First-principles data

Compound	Symmetry	Functional	r2SCAN square-wire resistivity ρ (w = 8 nm, T = 300 K) [uOhm cm]
Ca2N	R-3m	r2SCAN	26.2
Co2ScSi2	I4/mmm	r2SCAN	19.3